Simulation summary

orthorhombic MgY2O4 (#64) / GGA-PBEsol / volume: 12 Å³ per atom
cubic Zn3Al (#221) / GGA-PBEsol / volume: 15 Å³ per atom
monoclinic Rb2LuScS4 (#10) / optB88-vdW / volume: 25 Å³ per atom
tetragonal RuRh4Co5 (#123) / GGA-PBEsol (remark: doubtful: it relaxed to a cell whose proportions differ from the given one's by over 8%) / volume: 12 Å³ per atom